First-principles data

H at the Ir/TaN coincidence phase boundary, (111) plane of Ir against the N-terminated (0001) plane of WC-type TaN, 1 solute per 1.02 nm², 16:13 surface unit cell match, twist angle 13.9°, TaN strain 2.7% and 2.7%; GGA-PBEsol (remark: the same calculation in r2SCAN missed its lab check; an idealized interface, with no sites tried inside the TaN; the fracture surfaces are metastable); Rice-Wang change in cleavage work per impurity atom (negative when embrittling), impurity left on the TaN side of the cleaved interface: -0.84 eV
Ti substituting for Sc at the coincidence interface of Al3Sc(111) with two sheets of graphene, a single solute atom per 0.87 nm², 3:16 in-plane cell ratio, misoriented by 30°, graphene strained 1.8%/1.8%; rev-vdW-DF2 (remark: the same calculation in r2SCAN missed its lab check; an idealized interface, with no sites tried inside the graphene); Rice-Wang change in cleavage work per impurity atom (negative when embrittling), impurity left on the Al3Sc side of the cleaved interface: 0.00 eV
Ag at the coincidence interface of Ir(111) with Ti-terminated TiN(111), one solute atom per 1.02 nm², matched at 16:13 surface cells, rotated by 13.9°, TiN strained by 0.8% and 0.8%; r²SCAN (remark: this method missed its lab check; an idealized interface, with no sites tried inside the TiN; the conductor would break within itself first); Rice-Wang ΔW_sep per solute, solute retained on the cleaved Ir surface (< 0 embrittling): -1.03 eV; change in the Griffith work of interfacial separation due to the solute (solute on the Ir fracture surface): -0.16 J m-2
Ni at the Mo(110)/bcc Ta(110) coincidence interface, one impurity atom per 0.63 nm², near-coincidence match of 9:8 surface cells, in-plane rotation 19.5°, misfit accommodated by straining the tantalum 1.1% and 1.1%; RPBE (remark: the same calculation in r2SCAN missed its lab check; an idealized interface, with no sites tried inside the Ta; an atom of the conductor has entered the other material); Rice-Wang ΔW_sep per solute, solute retained on the cleaved Mo surface (< 0 embrittling): -0.45 eV
Ir solute atom at the Σ3 (111) symmetric tilt grain boundary about [1-10] in fcc Cu, area per solute atom of 0.66 nm²; r²SCAN (remark: only its sign was checked against measurements); effect of solute on work of separation, per solute atom, Rice-Wang (positive = cohesion-enhancing, negative = embrittling), ground-state solute site on either fracture surface: 0.12 eV; areal change in separation energy caused by the solute, for the most favorable site on either fracture surface: 0.03 J m-2
atom of manganese replacing aluminum at the coincidence interface joining the (110) face of RuAl to the (0001) face of titanium, one impurity atom per 1.26 nm², near-coincidence match of 10:18 surface cells, in-plane rotation 5.3°, misfit accommodated by straining the titanium -2.2% and -4.2%; RPBE (remark: the same calculation in r2SCAN missed its lab check; an idealized interface, with no sites tried inside the Ti; a lower structure may exist; a lower, rearranged form isn't counted; the conductor would break within itself first); Rice-Wang change in cleavage work per impurity atom (negative when embrittling), impurity left on the RuAl side of the cleaved interface: -0.08 eV
Zn→Al substitution (Zn in place of Al) at the Σ3 (111)[1-10] symmetric tilt GB in CsCl-structure IrAl, area per solute atom of 0.62 nm²; RPBE (remark: not checked against measurements; the fracture surfaces are metastable); effect of solute on work of separation, per solute atom, Rice-Wang (positive = cohesion-enhancing, negative = embrittling), ground-state solute site on either fracture surface: -0.08 eV
Mg at the Σ13 (31-40)[0001] symmetric tilt grain boundary in hcp Ru, one solute atom per 0.83 nm²; r²SCAN (remark: only its sign was checked against measurements; the host has moments that may be an artifact); free-surface minus interface segregation energy per solute atom (Rice-Wang, negative = embrittling), with the solute at its as-cleaved surface site: -0.76 eV; solute-induced change in work of separation, without solute migration to a more stable surface site: -0.15 J m-2
Ar at the Σ19 (116)[1-10] symmetric tilt grain boundary in bcc Mo, area per solute atom of 0.61 nm²; r²SCAN (remark: only its sign was checked against measurements); effect of solute on work of separation, per solute atom, Rice-Wang (positive = cohesion-enhancing, negative = embrittling), ground-state solute site on either fracture surface: -5.69 eV; areal change in separation energy caused by the solute, for the most favorable site on either fracture surface: -1.49 J m-2
Cu substituting for Co at the coincidence interface of B20 CoSi(001) with Ta-terminated WC-type TaN(0001), one solute atom per 1.54 nm², matched at 8:21 surface cells, rotated by 0°, TaN strained by -0.5% and -1.5%; RPBE (remark: the same calculation in r2SCAN missed its lab check; an idealized interface, with no sites tried inside the TaN; the interface was relaxed in a higher electronic state; the host has moments that may be an artifact; the conductor would break within itself first); Rice-Wang change in cleavage work per impurity atom (negative when embrittling), impurity left on the TaN side of the cleaved interface: 0.39 eV
NiAl (CsCl prototype), Σ3 (111)[1-10] symmetric tilt GB, C interstitial, area per solute atom of 0.57 nm²; GGA-PBEsol (remark: not checked against measurements; the fracture surfaces are metastable); free-surface minus interface segregation energy per solute atom (Rice-Wang, negative = embrittling), with the solute at its as-cleaved surface site: -0.26 eV
Si→P substitution at the coincident-site-lattice interface of C54 TiSi2(001) and TaN(0001) (WC type, Ta-terminated), 1.38 nm² per solute atom, 7:19 coincidence of surface unit cells, 4.2° in-plane rotation, strain in TaN of -1.2% and -1.8%, a-axis shortest and c-axis longest; r²SCAN (remark: this method missed its lab check; an idealized interface, with no sites tried inside the TaN; the host has moments that may be an artifact; the conductor would break within itself first); Rice-Wang change in cleavage work per impurity atom (negative when embrittling), impurity left on the TiSi2 side of the cleaved interface: 0.13 eV; shift in the work of separation per unit interface area due to segregation, for cleavage leaving the solute on TiSi2: 0.02 J m-2
interfacial Sb in the Cu(111)/Ti-TiN(111) coincidence interface (Ti-terminated TiN), 1 solute per 0.66 nm², 4:3 surface unit cell match, twist angle 30°, TiN strain -2.4% and -2.4%; r²SCAN (remark: this method missed its lab check; an idealized interface, with no sites tried inside the TiN; the conductor would break within itself first); Rice-Wang change in cleavage work per impurity atom (negative when embrittling), impurity left on the TiN side of the cleaved interface: -2.12 eV; shift in the work of separation per unit interface area due to segregation, for cleavage leaving the solute on TiN: -0.51 J m-2
interfacial Mo at coincident Rh(111)/TiN(001), 1 solute per 1.00 nm², 16:11 surface unit cell match, twist angle 4.3°, TiN strain 2.4% and -0.8%; RPBE (remark: the same calculation in r2SCAN missed its lab check; an idealized interface, with no sites tried inside the TiN); Rice-Wang ΔW_sep per solute, solute retained on the cleaved Rh surface (< 0 embrittling): -0.19 eV
Ge solute atom at the Σ3 (112) symmetric tilt grain boundary about [1-10] in fcc Rh, area per solute atom of 0.71 nm²; r²SCAN (remark: only its sign was checked against measurements); free-surface minus interface segregation energy per solute atom (Rice-Wang, negative = embrittling), with the solute at its as-cleaved surface site: -0.62 eV; solute-induced change in work of separation, without solute migration to a more stable surface site: -0.14 J m-2
Co at the coincidence boundary between Ir (111) and hexagonal wurtzite AlN (000-1) terminated by N, 1 solute per 0.77 nm², 4:3 surface unit cell match, twist angle 30°, AlN strain 1% and 1%; RPBE (remark: the same calculation in r2SCAN missed its lab check; an idealized interface, with no sites tried inside the AlN; the fracture surfaces are metastable); Rice-Wang ΔW_sep per solute, solute retained on the cleaved Ir surface (< 0 embrittling): -1.43 eV
Cr-segregated Cu(111)/Ru(0001) coincidence interface, one impurity atom per 0.72 nm², near-coincidence match of 13:12 surface cells, in-plane rotation 16.1°, misfit accommodated by straining the ruthenium -2.7% and -2.7%; r²SCAN (remark: this method missed its lab check; an idealized interface, with no sites tried inside the Ru; the conductor would break within itself first); Rice-Wang ΔW_sep per solute, solute retained on the cleaved Cu surface (< 0 embrittling): 0.20 eV; change in the Griffith work of interfacial separation due to the solute (solute on the Cu fracture surface): 0.04 J m-2
In at the Mo/SiO2 coincidence phase boundary, (110) plane of Mo against the O-terminated (0001) plane of α-quartz SiO2, 1 solute per 1.19 nm², 17:6 surface unit cell match, twist angle 4.7°, SiO2 strain -0.9% and -4.3%; r²SCAN (remark: this method missed its lab check; an idealized interface, with no sites tried inside the SiO2; the partner has distorted; the conductor would break within itself first; the fracture surfaces are metastable; the bare oxygen-rich face may have a lower form); Rice-Wang ΔW_sep per solute, solute retained on the cleaved Mo surface (< 0 embrittling): -2.90 eV; change in the Griffith work of interfacial separation due to the solute (solute on the Mo fracture surface): -0.39 J m-2
interstitial B at the (211) twin grain boundary in C11b MoSi2, area per solute atom of 0.85 nm²; GGA-PBEsol (remark: not checked against measurements); free-surface minus interface segregation energy per solute atom (Rice-Wang, negative = embrittling), with the solute at its as-cleaved surface site: -0.09 eV
C interstitial at the coincidence interface between tetragonal MoSi2(110) and N-terminated TaN(0001) (WC structure), 1 solute per 0.71 nm², 4:9 surface unit cell match, twist angle 0.1°, TaN strain 2.8% and 2.5%; RPBE (remark: the same calculation in r2SCAN missed its lab check; an idealized interface, with no sites tried inside the TaN; the fracture surfaces are metastable); Rice-Wang change in cleavage work per impurity atom (negative when embrittling), impurity left on the MoSi2 side of the cleaved interface: -1.14 eV
interstitial O at the (10-11) twin boundary in TaN with the WC structure, area per solute atom of 0.90 nm²; r²SCAN (remark: not checked against measurements); effect of solute on work of separation, per solute atom, Rice-Wang (positive = cohesion-enhancing, negative = embrittling), ground-state solute site on either fracture surface: -2.62 eV; areal change in separation energy caused by the solute, for the most favorable site on either fracture surface: -0.46 J m-2; surface segregation energy from an interstitial site in bulk TaN, solute at its most stable site on either fracture surface (negative if bound): -5.85 eV
interstitial N at the coincidence interface of Si-terminated CoSi2(111) with two sheets of graphene, one solute atom per 1.10 nm², matched at 3:7 surface cells, rotated by 10.9°, graphene strained by 0.1% and 0.1%; rev-vdW-DF2 (remark: the same calculation in r2SCAN missed its lab check; an idealized interface, with no sites tried inside the graphene); Rice-Wang change in cleavage work per impurity atom (negative when embrittling), impurity left on the CoSi2 side of the cleaved interface: -0.01 eV
Ni at the coincidence interface of Ru(0001) with Ti(0001), one solute atom per 1.01 nm², matched at 16:13 surface cells, rotated by 13.9°, Ti strained by 2.2% and 2.2%; r²SCAN (remark: this method missed its lab check; an idealized interface, with no sites tried inside the Ti; the conductor would break within itself first); Rice-Wang ΔW_sep per solute, solute retained on the cleaved Ti surface (< 0 embrittling): 0.39 eV; change in the Griffith work of interfacial separation due to the solute (solute on the Ti fracture surface): 0.06 J m-2
N at the Cu/SiO2 coincidence phase boundary, (111) plane of Cu against the O-terminated (0001) plane of α-quartz SiO2, 1 solute per 0.66 nm², 4:1 surface unit cell match, twist angle 0°, SiO2 strain 2.8% and 2.8%; GGA-PBEsol (remark: the same calculation in r2SCAN missed its lab check; an idealized interface, with no sites tried inside the SiO2; the fracture surfaces are metastable; the conductor would break within itself first; the bare oxygen-rich face may have a lower form); Rice-Wang ΔW_sep per solute, solute retained on the cleaved Cu surface (< 0 embrittling): -0.86 eV
Os at the Cu(111)/β-Si3N4(0001) coincidence interface, 1 solute per 0.50 nm², 9:1 surface unit cell match, twist angle 0°, Si3N4 strain -0.3% and -0.3%; r²SCAN (remark: this method missed its lab check; an idealized interface, with no sites tried inside the Si3N4; the conductor would break within itself first; the fracture surfaces are metastable; includes a transfer of charge that parted faces wouldn't have); Rice-Wang change in cleavage work per impurity atom (negative when embrittling), impurity left on the Si3N4 side of the cleaved interface: 1.29 eV; shift in the work of separation per unit interface area due to segregation, for cleavage leaving the solute on Si3N4: 0.41 J m-2
P on the Mo site at the metastable configuration of the tetragonal MoSi2(110)/α-quartz SiO2(0001) coincidence interface, quartz O-terminated, 1 solute per 1.59 nm², 9:7 surface unit cell match, twist angle 19°, SiO2 strain 4.4% and 4%; GGA-PBEsol (remark: the same calculation in r2SCAN missed its lab check; an idealized interface, with no sites tried inside the SiO2; the partner has distorted; the clean interface may be only metastable; the conductor would break within itself first; the fracture surfaces are metastable; the bare oxygen-rich face may have a lower form); Rice-Wang change in cleavage work per impurity atom (negative when embrittling), impurity left on the MoSi2 side of the cleaved interface: -0.17 eV
cobalt substituted on a Si site at the CSL interface between C54-type TiSi2(001) and Ti-terminated TiN(111), 1.38 nm² per solute atom, 7:19 coincidence of surface unit cells, 4.2° in-plane rotation, strain in TiN of -3.1% and -3.6%, a-axis shortest and c-axis longest; RPBE (remark: the same calculation in r2SCAN missed its lab check; an idealized interface, with no sites tried inside the TiN; may depend strongly on the coverage; the host has moments that may be an artifact; the interface was relaxed in a higher electronic state; the conductor would break within itself first); Rice-Wang change in cleavage work per impurity atom (negative when embrittling), impurity left on the TiSi2 side of the cleaved interface: -0.34 eV
Sn at the coincidence interface of Mo(110) with Ta-terminated WC-type TaN(0001), one solute atom per 1.05 nm², matched at 15:14 surface cells, rotated by 0.4°, TaN strained by 1.4% and -0.7%; r²SCAN (remark: this method missed its lab check; an idealized interface, with no sites tried inside the TaN; the host has moments that may be an artifact); Rice-Wang ΔW_sep per solute, solute retained on the cleaved Mo surface (< 0 embrittling): -1.99 eV; change in the Griffith work of interfacial separation due to the solute (solute on the Mo fracture surface): -0.30 J m-2
platinum solute at the Σ11[1-10](113) symmetrical tilt grain boundary in face-centered cubic iridium, area per solute atom of 0.86 nm²; RPBE (remark: only its sign in r2SCAN was checked against measurements); effect of solute on work of separation, per solute atom, Rice-Wang (positive = cohesion-enhancing, negative = embrittling), ground-state solute site on either fracture surface: -0.59 eV
Co replacing Ni at the coincidence heterointerface of NiAl(110) and the Ta-terminated (0001) face of WC-prototype TaN, 1 solute per 1.51 nm², 13:20 surface unit cell match, twist angle 16.1°, TaN strain 1.5% and -0.6%; GGA-PBEsol (remark: the same calculation in r2SCAN missed its lab check; an idealized interface, with no sites tried inside the TaN; the conductor would break within itself first); Rice-Wang change in cleavage work per impurity atom (negative when embrittling), impurity left on the TaN side of the cleaved interface: 1.12 eV
O-doped Σ3 (112)[1-10] symmetric tilt grain boundary in bcc Ta, area per solute atom of 0.80 nm²; RPBE (remark: only its sign in r2SCAN was checked against measurements); effect of solute on work of separation, per solute atom, Rice-Wang (positive = cohesion-enhancing, negative = embrittling), ground-state solute site on either fracture surface: -1.24 eV
B-segregated Rh(111)/Ti(0001) coincidence interface, one impurity atom per 1.00 nm², near-coincidence match of 16:13 surface cells, in-plane rotation 13.9°, misfit accommodated by straining the titanium 1.6% and 1.6%; RPBE (remark: the same calculation in r2SCAN missed its lab check; an idealized interface, with no sites tried inside the Ti; a lower structure may exist; a lower, rearranged form on a fracture surface isn't counted; the conductor would break within itself first); Rice-Wang ΔW_sep per solute, solute retained on the cleaved Rh surface (< 0 embrittling): -0.05 eV